First-principles data

r2SCAN meta-GGA run on Al7N8Sc in No. 8, molybdenum interstitial, alloy with an ordered atomic arrangement (remark: the spin is unsure; a lower state may be missing) finished: on-site magnetic moment of Mo in the -3 charge state, integrated over the PAW sphere = 1.28 μB
r2SCAN meta-GGA run on ZrSiO4 in I41/amd, Mo on Zr's site (remark: the spin is unsure) finished: on-site magnetic moment of Mo in the -1 charge state, integrated over the PAW sphere = 2.58 μB